When an O vacancy near the SiO2/4H-SiC(1-100) interface (5.5 Å into the amorphous SiO2 from interface 1, at a site bonded to 2 Si) is calculated with TASK (remark: one site in one model; the same calculation in HSE06 missed its lab check), the defect effective U parameter centered on charge state +1 is -0.22 eV.

When Zn_Hf point defect close to the interface of amorphous HfO2 on amorphous In3GaZn2O8 (0.9 Å into the amorphous HfO2 from interface 2, at a site bonded to 8 O) is calculated with HISS (remark: one site in one model; includes a wider rearrangement of the stack; involves a charge at which the stack's own anions bond to each other; the same calculation in HSE06 missed its lab check), the defect effective U parameter centered on charge state 0 is 1.18 eV and the defect effective U parameter centered on charge state -1 is -0.48 eV.

We ran HSE06+D3(BJ) on W substituting for Hf near the interface of amorphous HfO2 on single-layer WS2 (2.3 Å into the amorphous HfO2 from interface 1, at a site bonded to 6 O) (remark: one site in one model; not converged with the cell's size; this method missed its lab check) and found that its defect effective U parameter centered on charge state +1 is 0.26 eV.

When the N_O defect in melt-quenched amorphous InGaZnO4 (quench rate: 270 K/ps) (mean over sites) is calculated with HSE06 hybrid DFT (remark: a learned potential made the glass; not checked against measurements, and a related check on crystals missed; a single hole may be bound too weakly), the effective U parameter (correlation energy) is -0.16 eV.

When interstitial oxygen near the interfaces of SiO2 with the two polar faces of Al0.25Ga0.75N (5.1 Å into the Al0.25Ga0.75N from interface 2, the N face, (000-1), of Al0.25Ga0.75N against SiO2, bonded to 2 Al + 2 Ga at charge +2, bonded to 3 Al at charge -2) is calculated with HSE06 hybrid DFT (remark: one site in one model; not converged with the cell's size; this method missed its lab check), the defect effective U parameter centered on charge state -1 is -1.15 eV.

When N on O's site in amorphous In-Ga-Zn oxide (In:Ga:Zn = 2:3:1) (at an O site originally bonded to Ga at 1.81 Å, Ga at 1.87 Å, In at 2.25 Å) is calculated with DD-PBE0 (remark: a learned potential made the glass; not checked against measurements, and a related check on crystals missed; a single hole may be bound too weakly; one site in one model), the effective U parameter (correlation energy) is -0.65 eV.

We ran HSE06 hybrid DFT on oxygen vacancy near the a-La2O3/a-HfO2 interface (4.3 Å into the amorphous HfO2 from interface 1, at a site bonded to 3 Hf) (remark: one site in one model; a nearby site is lower; a lower state of another sort isn't counted; includes a wider rearrangement of the stack; a lower structure may be missing; this method missed its lab check) and found that its defect effective U parameter centered on charge state +1 is 0.64 eV.

We ran TASK on V_O close to the interface in SiO2/Si(001) model 3 (5.6 Å into the amorphous SiO2 from interface 1, at a site bonded to 2 Si) (remark: one site in one model; includes a wider rearrangement of the stack; not converged with the cell's size; the same calculation in HSE06 missed its lab check) and found that its defect effective U parameter centered on charge state +1 is -3.85 eV.

When Si on Hf's site near the interface of monoclinic HfO2(001) on amorphous SiO2 (3.9 Å into the monoclinic HfO2 from interface 1, at a site bonded to 7 O) is calculated with HISS (remark: one site in one model; includes a wider rearrangement of the stack; the same calculation in HSE06 missed its lab check), the defect effective U parameter centered on charge state 0 is 3.74 eV.

We ran HSE06 hybrid DFT on Zn_Si point defect close to the interface of amorphous SiO2 on amorphous InGaZnO4 (5.3 Å into the amorphous SiO2 from interface 1, at a site bonded to 4 O) (remark: one site in one model; involves a charge at which the stack's own anions bond to each other; this method missed its lab check) and found that its defect effective U parameter centered on charge state -1 is -0.06 eV.

When N on O's site near the interface of amorphous Al2O3 on amorphous In3GaZn2O8 (6.9 Å into the amorphous In3GaZn2O8 from interface 1, at a site bonded to 1 Ga + 1 In + 2 Zn) is calculated with HISS (remark: one site in one model; includes a wider rearrangement of the stack; not converged with the cell's size; its depth differs with its charge; the same calculation in HSE06 missed its lab check), the defect effective U parameter centered on charge state +4 is -0.10 eV and the defect effective U parameter centered on charge state +3 is 0.31 eV.

We ran HSE06 hybrid DFT on H_i near HfO2/In-terminated InAs(001) (6.2 Å into the InAs from interface 1, the upper cation-terminated (001) face of InAs against HfO2, bonded to 1 As at charge +1, bonded to 1 In at charge -1) (remark: one site in one model; its depth differs with its charge; this method missed its lab check) and found that its defect effective U parameter centered on charge state 0 is -0.61 eV.

When interstitial-type O defect near the interface of an orthorhombic Hf0.5Zr0.5O2(100) layer on non-crystalline SiO2 (0.8 Å into the amorphous SiO2 from interface 2, bonded to 1 O + 1 Si at charge +2, bonded to 1 Hf + 2 Si at charge -2) is calculated with r2SCAN meta-GGA (remark: one site in one model; the same calculation in HSE06 missed its lab check), the defect effective U parameter centered on charge state 0 is 1.67 eV.

We ran TASK on interstitial O near the interface of amorphous HfO2 on amorphous InGa3Zn2O8 (0.3 Å into the amorphous InGa3Zn2O8 from interface 1, bonded to 1 O + 2 Zn at charge +1, bonded to 2 Hf + 2 Zn at charge -2) (remark: one site in one model; includes a wider rearrangement of the stack; the same calculation in HSE06 missed its lab check) and found that its defect effective U parameter centered on charge state -1 is -0.99 eV.

When interstitial hydrogen near the interfaces of Si3N4 with the two polar faces of GaN (2.7 Å into the amorphous Si3N4 from interface 1, the Ga face, (0001), of GaN against Si3N4, bonded to 1 N at charge +2, bonded to 1 Si at charge -1) is calculated with HISS (remark: one site in one model; the defect moves or rebonds away from this site; the H stays a proton, with its electrons on the stack's own atoms; the same calculation in HSE06 missed its lab check), the defect effective U parameter centered on charge state +1 is 3.18 eV.

We ran HISS on an O vacancy in the interfacial region between Al2O3 and the In-terminated InP(001) substrate (3.3 Å into the amorphous Al2O3 from interface 2, the lower cation-terminated (001) face of InP against Al2O3, at a site bonded to 3 Al) (remark: one site in one model; a nearby site is lower; a lower state of another sort isn't counted; includes a wider rearrangement of the stack; a lower structure may be missing; the same calculation in HSE06 missed its lab check) and found that its defect effective U parameter centered on charge state +1 is -1.17 eV.

We ran TASK on a Si vacancy near the interface of Si4O5N2 on Si(001) (5.1 Å into the Si from interface 1, at a site bonded to 4 Si) (remark: one site in one model; a nearby site is lower; a lower state of another sort isn't counted; the same calculation in HSE06 missed its lab check) and found that its defect effective U parameter centered on charge state -1 is 0.08 eV.

When interstitial hydrogen near the interface between GeO2 and Ge(111) (2.2 Å into the amorphous GeO2 from interface 1, bonded to 1 O at charge +1, bonded to 1 O at charge -1) is calculated with HISS (remark: one site in one model; the H stays a proton, with its electrons on the stack's own atoms; the same calculation in HSE06 missed its lab check), the defect effective U parameter centered on charge state 0 is -0.24 eV.

When O interstitial near the amorphous HfO2/amorphous Al2O3 interface (1.7 Å into the amorphous Al2O3 from interface 1, bonded to 2 Al + 1 Hf at charge +2, bonded to 3 Al at charge -2) is calculated with HISS (remark: one site in one model; includes a wider rearrangement of the stack; its depth differs with its charge; the same calculation in HSE06 missed its lab check), the defect effective U parameter centered on charge state -1 is -0.98 eV.

When a Ga vacancy near the interface of an Al2O3 layer on an In0.5Ga0.5As(110) substrate (5.0 Å into the In0.5Ga0.5As from interface 1, the upper (110) face of In0.5Ga0.5As against Al2O3, at a site bonded to 4 As) is calculated with r2SCAN meta-GGA (remark: one site in one model; includes a wider rearrangement of the stack; not converged with the cell's size; the same calculation in HSE06 missed its lab check), the defect effective U parameter centered on charge state -2 is 0.19 eV.

When interstitial hydrogen near the interfaces of SiO2 with the two polar faces of GaN (1.5 Å into the amorphous SiO2 from interface 1, the Ga face, (0001), of GaN against SiO2, bonded to 1 O at charge +1, bonded to 1 Ga at charge -1) is calculated with HISS (remark: one site in one model; the H stays a proton, with its electrons on the stack's own atoms; the same calculation in HSE06 missed its lab check), the defect effective U parameter centered on charge state 0 is -0.95 eV.

When W on Hf's site near the interface of amorphous HfO2 on monolayer WSe2 (5.9 Å into the amorphous HfO2 from interface 1, at a site bonded to 7 O) is calculated with HSE06+D3(BJ) (remark: one site in one model; not converged with the cell's size; this method missed its lab check), the defect effective U parameter centered on charge state 0 is 1.50 eV.

We ran HISS on V_Al near the interface of coherently strained Al0.25Ga0.75N on GaN(0001) (6.1 Å into the Al0.25Ga0.75N from interface 2, the N face, (000-1), of GaN against Al0.25Ga0.75N, at a site bonded to 4 N) (remark: one site in one model; the defect moves or rebonds away from this site; a broken-symmetry spin state; the same calculation in HSE06 missed its lab check) and found that its defect effective U parameter centered on charge state +2 is -1.24 eV and its defect effective U parameter centered on charge state +1 is 1.06 eV.

When an O vacancy near the interface of SiO2 on Si3N4 (model 2) (1.3 Å into the amorphous SiO2 from interface 1, at a site bonded to 2 Si) is calculated with r2SCAN meta-GGA (remark: one site in one model; includes a wider rearrangement of the stack; the same calculation in HSE06 missed its lab check), the defect effective U parameter centered on charge state -1 is 0.66 eV.